Calculated properties

a 3-atom In cluster on Ag(111), lowest form found, unreacted with the surface
functional: DFT (PBEsol)
remark: the same calculation in r2SCAN+rVV10 missed its lab check
binding energy per atom against isolated adatoms (positive if bound): 0.18 eV
energy to detach one atom as an isolated adatom: 0.33 eV
binding energy per atom against free atoms (positive if bound): 2.69 eV

adsorbed Pd5 cluster on an α-cristobalite SiO$_{2}$(101) slab with areal densities of 2.4 nm⁻² for OSi(CH3)3 and 2.4 nm⁻² for OH, putative global minimum, unreacted with the surface
functional: rev-vdW-DF2
remark: the same calculation in r2SCAN+rVV10 missed its lab check; may include a change of the surface itself; an atom lies within the surface; rests on an intact structure that is metastable against reacting with the surface
binding energy per atom against isolated adatoms (positive if bound): 0.65 eV
energy to detach one atom as an isolated adatom: 1.01 eV

2-atom Co nanocluster on the CH$_{3}$-capped Si(111) surface, one CH$_{3}$ per top Si atom, putative global minimum, unreacted with the surface
functional: r²SCAN+rVV10
remark: this method missed its lab check; may include a change of the surface itself; an atom lies within the surface; the lowest form lies wholly beneath the top layer; includes the cost of raising sunken adatoms to the surface; a much lower form may have been missed; the flat form isn't level
binding energy per atom against isolated adatoms (positive if bound): 0.17 eV
energy to detach one atom as an isolated adatom: 0.35 eV

a 4-atom Pt cluster on monolayer MoTe2, lowest form found, unreacted with the surface
functional: r²SCAN+rVV10
remark: this method missed its lab check
binding energy per atom against isolated adatoms (positive if bound): 0.56 eV
energy to detach one atom as an isolated adatom: 1.47 eV
energy per atom relative to the bulk metal: 1.94 eV
binding energy per atom against free atoms (positive if bound): 4.17 eV
energy to split into adsorbed clusters of 2 and 2 atoms: 2.30 eV